Simulation summary

| crystal | space group | case | functional | remark | magnetic moment [μB per atom] |
|---|---|---|---|---|---|
| MnIr2Al3 | P4/mmm | ε_biax = -3.6% in the (110) plane, all other strains zero | rMS-RPBEl | - | 0.26 |
| CoNi2Ga | P4/mmm | -3% biaxial strain in the (001) plane | TM | - | 0.47 |
| La3V2O7 | I4/mmm | - | DFT (PBEsol) | not the ground state | 0.19 |
| Ti2Co3Al2 | R3m | - | r2SCAN meta-GGA | doubtful: two programs disagree under PBEsol | 0.56 |